First-principles data

MACE-MPA-0 (machine-learned potential) predicts that CdHgZn2S3Se (Cm) has a G_VRH of 20.37 GPa, a Hill Young's modulus E_H of 54.39 GPa, a maximum phonon frequency at Γ (simulation cell) of 285.7 1/cm, a ΔE_mix vs. Cm Hg₂Zn₂S₃Se and Cm Cd₂Zn₂S₃Se of -1.185 meV per atom, a polycrystalline Poisson's ratio ν (Hill average) of 0.335 and a polycrystalline longitudinal sound velocity of 3.934 km s⁻¹.

MS-B86bl gives a (101̄0)-oriented surface of Zn₂AgAu₂Sr (P3̄m1) (t_film = 15.4 Å) a DOS within ~0.2 eV of E_F of 0.365 states/eV per atom.

PBEsol+DMFT gives Ge_Si in Al₃FeLa₃Si₂ (P31m) (1 out of 6) a largest screened d-shell local moment in the paramagnetic phase of 0.876 μ_B and a max. d-shell μ_inst of 1.980 μ_B.

PBEsol predicts that Pt5B2 (C2/c) has an atomic volume of 13.2 Å^3/atom.

HSEsol gives a (110)-oriented surface of Al₃ZnY₄ (P4/mmm) (t_film = 10.0 Å) a computed E_gap of 0.00 eV.

PBEsol predicts that Ga₂Cu₂ScMg (P3̄m1) has an atomic volume of 15.7 Å^3/atom.

SevenNet-l3i5 (machine-learned potential) predicts that Ga₈Ni₆Mg (R3̄) has an atomic volume of 14.3 Å^3/atom.

HSE06 predicts that Pb_Pd in delta-Al₃Pd₂ (with 5.56% lead) has a DOS within ~0.4 eV of E_F of 0.179 states/eV per atom.

PBEsol+DMFT gives a (100)-oriented surface of Ni₅Fe₄ (I4/mmm) (t_film = 7.5 Å) a largest screened d-shell local moment in the paramagnetic phase of 2.746 μ_B and a max. d-shell μ_inst of 2.897 μ_B.

PET-MAD-S 1.6 (machine-learned potential) predicts that Sc2PtSn (P21/m) has a lowest optical phonon frequency at Γ (imaginary shown as negative) of 75.19 1/cm.

LDA predicts that Sb_Se in BeSe (P4/nmm) (1 out of 16) (remark: doubtful: it includes the strain energy of another functional's geometry) has an energy of substitution of 3.06 eV.

r2SCAN gives a (112̄0)-oriented surface of Sn₂Pd₄ScMg (R3̄m) (t_film = 6.8 Å) a computed E_gap of 0.00 eV.

HSE06 gives the (001) surface of Ca4IrZn (C2/c) (11.0 Å film) a computed E_gap of 0.00 eV.

r2SCAN predicts that Zn₃HgSSe₃ (P1) has a length of lattice vector a of 4.023 angstrom, a b-axis lattice constant of 7.007 angstrom and a length of lattice vector c of 7.037 angstrom.

r2SCAN+rVV10 predicts that SnTe₅ (Cmcm) has a density of 6.131 g/cc, a mean nearest-neighbour distance of 3.011 angstrom, a length of lattice vector a of 4.238 angstrom, a b-axis lattice constant of 16.30 angstrom, a length of lattice vector c of 11.87 angstrom and an average nearest-neighbor distance around Sn (CN = 8) of 3.293 angstrom.

PET-OMat-S (machine-learned potential) gives neutral V_As (site 1 of 4) in AlGa₆P₃As₄ (Cm) (vs. pure elements, 42 atoms/cell) a defect formation enthalpy ΔH_f of 2.80 eV.